GW (G0W0 from r2SCAN) predicts that CdAgCl3 (space group P-31m) (on the lattice of MgAgCl3) has a calculated bandgap energy of 4.31 eV.

AM05 gives triclinic In4AlGaP2Sb4 (space group P1, triclinic) (remark: doubtful: the gap is so narrow that the bands may be crossed or inverted) a calculated bandgap energy of 0.02 eV.

evGW@r2SCAN predicts that orthorhombic SiH3Br (space group Cmc21, orthorhombic) (at 4 GPa) has a calculated bandgap energy of 7.39 eV.

r2SCAN+SOC predicts that tetragonal intermetallic TaVCu6Zn4 (space group I4/mmm, tetragonal) (+3.6% shear strain between [110] and [001]) has a calculated bandgap energy of 0.00 eV.

SG4 gives tetragonal tantalum cobalt silicide Ta4CoSi (space group I422, tetragonal) (+1.6% uniaxial strain along [110]) a calculated bandgap energy of 0.00 eV.

GGA-PBEsol predicts that rhombohedral ordered Al0.5Ga0.5N (space group R3m, rhombohedral) has a calculated bandgap energy of 2.51 eV.

PBE0@PBE predicts that rhombohedral CaCP2 (space group R-3m, rhombohedral) has a calculated bandgap energy of 1.98 eV.

revPBE0 predicts that monoclinic ordered SnSe0.2Te0.8 (space group C2/m, monoclinic) has a calculated bandgap energy of 0.71 eV.

HSEsol predicts that hexagonal tantalum indium sulfide TaInS2 (space group P-6m2, hexagonal) (-1.2% uniaxial strain along [0001]) has a calculated bandgap energy of 0.00 eV.

HSE06 gives tetragonal zinc tin selenide Zn2SnSe4 (space group I-42m, tetragonal) a calculated bandgap energy of 2.06 eV.

HISS gives TaZrCrMo3 (space group R3m) a calculated bandgap energy of 0.00 eV.

LDA predicts that wurtz-kesterite Cu2ZnSiS4 (+2.4% biaxial strain in the (100) plane) has a calculated bandgap energy of 1.34 eV. In the lab, unstrained Cu2ZnSiS4 (phase not stated) shows an optical gap of 3.25 eV (300 K, unpolarized light, optical absorption).

GGA-PBEsol predicts that Pd5Pb7 (space group I4mm) has a calculated bandgap energy of 0.00 eV.

HSE06 gives tetragonal intermetallic TaNbPdNi (space group P4mm, tetragonal) a calculated bandgap energy of 0.00 eV.

rev-vdW-DF2 predicts that orthorhombic intermetallic Ti2WAl9 (space group Fmmm, orthorhombic) has a calculated bandgap energy of 0.00 eV.

HSE06 predicts that rhombohedral ordered In0.2Al0.8P0.2As0.8 (space group R3m, rhombohedral) (+2% biaxial strain in the (0001) plane) has a calculated bandgap energy of 1.70 eV.